the reaction TiCp2* → Ti(cyclo[CCHCHCHCH])(Cp)* + H* on Si/Ti-terminated C54-TiSi2(131) (axes a < b < c) was studied in rev-vdW-DF2, where its C-H bond length in the transition state (breaking bond) equals 1.61 Å, its ν‡ (magnitude of the imaginary frequency, fixed slab) equals 820 1/cm, its Bader charge on the adsorbate in the transition state (net) equals -0.42 e and its ZPE difference between transition state and initial state equals -0.16 eV. the reaction CH3OH* → CH2OH* + H* on Mo(321) precovered with 7.2 Cl per nm² (1.11 nm² cell) was studied in rev-vdW-DF2, where its C-H bond length in the transition state (breaking bond) equals 1.53 Å, its ν‡ (magnitude of the imaginary frequency, fixed slab) equals 935 1/cm, its Bader charge on the adsorbate in the transition state (net) equals -0.23 e and its ZPE difference between transition state and initial state equals -0.15 eV. Within rev-vdW-DF2, the reaction Ru(dmbd)(CO)3* → Ru(CH3C(CH)C(CH2)CH3)(CO)3* + H* on Ru(10-15) precovered with 11.8 H per nm² (1.69 nm² cell, dmbd: 2,3-dimethylbutadiene) is found to have a C-H bond length in the transition state (breaking bond) of 1.59 Å, a ν‡ (magnitude of the imaginary frequency, fixed slab) of 768 1/cm, a Bader charge on the adsorbate in the transition state (net) of -1.30 e and a ZPE difference between transition state and initial state of -0.16 eV. Within rev-vdW-DF2, the elementary step CH₃CH(CH₃)NC(CH₂)NCH(CH₃)CH₃* → CH₃CH(CH₃)NC(CH)NCH(CH₃)CH₃* + H* at the Co/Si-terminated (110) surface of CoSi₂ is found to have a C-H bond length in the transition state (breaking bond) of 1.75 Å, a ν‡ (magnitude of the imaginary frequency, fixed slab) of 754 1/cm, a Bader charge on the adsorbate in the transition state (net) of -2.03 e and a ZPE difference between transition state and initial state of -0.19 eV. the dissociation of adsorbed CH₃CH₂I into CH₂CH₂I* and H* on Ir(111) bearing 1.9 hexafluoroacetylacetonate per nm² (1.61 nm² cell, hfac: hexafluoroacetylacetonate) was studied in rev-vdW-DF2, where its C-H bond length in the transition state (breaking bond) equals 1.49 Å, its ν‡ (magnitude of the imaginary frequency, fixed slab) equals 863 1/cm, its Bader charge on the adsorbate in the transition state (net) equals 0.46 e and its ZPE difference between transition state and initial state equals -0.12 eV. hydrogen transfer from cyclo[CH₂CH₂CH₂CHCH]* to the mixed Al–Cu-terminated η2-CuAl(001) surface (axes b < c < a), giving cyclo[CH₂CH₂CHCHCH]* + H* was studied in rev-vdW-DF2, where its C-H bond length in the transition state (breaking bond) equals 1.88 Å, its ν‡ (magnitude of the imaginary frequency, fixed slab) equals 469 1/cm, its Bader charge on the adsorbate in the transition state (net) equals -1.44 e and its ZPE difference between transition state and initial state equals -0.16 eV. *CH₃CH₂CH₂CH₃ → *CH₃CH₂CH₂CH₂ + *H over Rh(100) was studied in rev-vdW-DF2, where its C-H bond length in the transition state (breaking bond) equals 1.56 Å, its ν‡ (magnitude of the imaginary frequency, fixed slab) equals 756 1/cm, its Bader charge on the adsorbate in the transition state (net) equals -0.02 e and its ZPE difference between transition state and initial state equals -0.14 eV. Within rev-vdW-DF2, the reaction CF3CHCHC(CF3)O* → CF3CCHC(CF3)O* + H* on Al/Cu-terminated θ-CuAl2(101) is found to have a C-H bond length in the transition state (breaking bond) of 1.82 Å, a ν‡ (magnitude of the imaginary frequency, fixed slab) of 918 1/cm, a Bader charge on the adsorbate in the transition state (net) of -2.00 e and a ZPE difference between transition state and initial state of -0.18 eV.